DFT results

When Ca3PCl3 perovskite is calculated with DFT-r2SCAN, the r2SCAN electronic dielectric constant is 4.07.